Simulation summary

## ZrS<sub>2</sub> (zirconium(IV) sulfide) (space group P-3m1, no. 164), temperature: 300, carriers: electrons, doping: 19
phonons at Γ and the response to a field (r2SCAN+rVV10) results
AMSET input static dielectric constant ε<sub>0</sub>: 30.1
effective polar optical phonon energy: 43 meV

## Sb<sub>3</sub>AsS<sub>6</sub> (space group Pmc2<sub>1</sub>, no. 26), temperature: 300, carriers: electrons, doping: 19
phonons at Γ and the response to a field (r2SCAN+rVV10) results
AMSET input static dielectric constant ε<sub>0</sub>: 79.3
effective polar optical phonon energy: 24 meV

## In<sub>2</sub>SbP (space group I-42d, no. 122), temperature: 300, bands: hse06, carriers: electrons, doping: 19
phonons at Γ and the response to a field (r2SCAN) results
AMSET input static dielectric constant ε<sub>0</sub>: 15.5
effective polar optical phonon energy: 31 meV

## MgCdSe<sub>2</sub> (space group P-4m2, no. 115), temperature: 300, carriers: electrons, doping: 19
phonons at Γ and the response to a field (r2SCAN+rVV10) results
AMSET input static dielectric constant ε<sub>0</sub>: 8.0
effective polar optical phonon energy: 29 meV